rhombohedral Co7Fe3 (No. 166) by r2SCAN -> density 8.57 g/cm³, ΔE vs. competing phases 26 meV per atom, cohesive energy (E_coh) 4.82 eV per atom, total DOS at the Fermi energy 0.86 per eV per atom
monoclinic Fe16Sr16Ba7NaN32 (No. 6) by r2SCAN -> density 4.59 g/cm³, ΔE vs. competing phases 36 meV per atom, cohesive energy (E_coh) 4.42 eV per atom, total DOS at the Fermi energy 0.13 per eV per atom
orthorhombic Al2CuLiRb4P4 (No. 25) by r²SCAN+rVV10 -> density 3.15 g/cm³, cohesive energy (E_coh) 3.10 eV per atom
monoclinic Ti3Ge7TcSiF32 (No. 8) by r²SCAN+rVV10 -> density 3.71 g/cm³, ΔE vs. competing phases 67 meV per atom, cohesive energy (E_coh) 4.67 eV per atom
trigonal Zn36Ir36B (No. 156) by r2SCAN -> density 15.31 g/cm³, ΔE vs. competing phases 43 meV per atom, cohesive energy (E_coh) 4.50 eV per atom, total DOS at the Fermi energy 0.28 per eV per atom
ZrGa2Al (I-4m2) by r2SCAN -> density 6.20 g/cm³, cohesive energy (E_coh) 4.27 eV per atom, total DOS at the Fermi energy 0.268 per eV per atom
BaLaHfTaO4N2 (Cmc21) by r²SCAN+rVV10 -> density 8.31 g/cm³, ΔE vs. competing phases 137 meV per atom, cohesive energy (E_coh) 7.13 eV per atom
tetragonal Hg3Ba5O (No. 123) by r²SCAN+rVV10 -> density 7.07 g/cm³, ΔE vs. competing phases 26 meV per atom, cohesive energy (E_coh) 2.82 eV per atom, total DOS at the Fermi energy 0.59 per eV per atom
FeW4(N3)23NF (P1) by r²SCAN+rVV10 -> density 2.75 g/cm³, ΔE vs. competing phases 664 meV per atom, cohesive energy (E_coh) 4.44 eV per atom
hexagonal AlSe (No. 190) by r²SCAN+rVV10 -> density 3.42 g/cm³, ΔE vs. competing phases 19 meV per atom, cohesive energy (E_coh) 4.03 eV per atom
tetragonal Fe6MoSb4 (No. 139) by r2SCAN -> density 7.58 g/cm³, ΔE vs. competing phases 232 meV per atom, cohesive energy (E_coh) 3.75 eV per atom, total DOS at the Fermi energy 0.46 per eV per atom
tetragonal AlCuLu2 (No. 123) by r2SCAN -> density 8.91 g/cm³, ΔE vs. competing phases 25 meV per atom, cohesive energy (E_coh) 4.37 eV per atom, total DOS at the Fermi energy 0.52 per eV per atom